DFT results

## Sc4SnSbTe2 (space group P2/m)
PBEsol results
formation energy: -1.03 eV/atom

## Ga5Sb3Se3 (space group Pmm2)
r2SCAN+rVV10 results
remark: doubtful: it includes the strain energy of another functional's geometry
formation energy: -0.38 eV/atom